1. CoPt3(11-20) surface (space group R-3m), 4.1 Å slab: GGA-PBEsol magnetic moment 0.9 μB per atom
2. Nb3C2(0001) surface (space group R-3c), 10.0 Å slab: HSE (remark: doubtful: it includes the strain energy of another functional's geometry) surface energy 3.5 J/m²
3. NbCoGe (space group F-43m): HSE electron effective mass 1.21 electron masses
4. Fr2TaCl6 (space group Fm-3m), (111) surface, 18.0 Å film: BLYP work function 3.0 eV